Task: estimate the mBEEF result for cobalt phosphosulfide (CoPS) (Pmn21) (remark: doubtful: it includes the strain energy of another functional's geometry).
Answer: E_form -0.60 eV per atom

Q: What does PET-OMAD-S (machine-learned potential) give for CaBe2Ge2-type LaPt2Ge2?
A: The E_form is -0.98 eV per atom.

Q: What does HSE06 give for ordered Cd0.75Zn0.25S0.25Te0.25Se0.5 (Amm2)?
A: The E_form is -0.67 eV per atom.

Task: estimate the PBEsol result for Pb1 S1 Sr1 Te1 (R3m).
Answer: E_form -1.19 eV per atom

Task: estimate the r²SCAN+SOC result for Hf2 N5 Nb1 Zr2 (R-3m).
Answer: E_form -1.76 eV per atom

Task: estimate the MACE-MPA-0 (machine-learned potential) result for La2Pt8NiPd (P6/mmm).
Answer: E_form -0.73 eV per atom

Task: estimate the rev-vdW-DF2 result for Al2 Cu1 In1 O5 (P3m1).
Answer: E_form -2.00 eV per atom

Q: What does HSE06 give for Cd1 Ga1 Ir1 Ni1 (F-43m)?
A: The E_form is -0.15 eV per atom.

Q: What does r2SCAN give for Ir1 P1 Te1 (P21/c)?
A: The E_form is -0.60 eV per atom.

Q: What does rev-vdW-DF2 give for ordered Hf0.5Zr0.5S0.25Se1.75 (P3m1)?
A: The E_form is -1.43 eV per atom.

Q: What does r2SCAN give for Al4 Rh3 (R-3m)?
A: The E_form is -0.99 eV per atom.

Q: What does PET-OMat-S (machine-learned potential) give for Al1 Cd1 Pd2 Sr1 (I-4m2)?
A: The E_form is -0.55 eV per atom.